DFT results

Ta₃CaON₅ in P3₁, trigonal, pair: N O
functional: PET-MAD, in a cluster expansion on structures that the potential relaxed and DFT didn't
ordering energy by a learned potential's cluster expansion: 28 meV per atom

AlCu₃Mg₂ in R3̄m, rhombohedral, pair: Al Cu
functional: PET-MAD, in a cluster expansion on structures that the potential relaxed and DFT didn't
ordering energy by a learned potential's cluster expansion: 35 meV per atom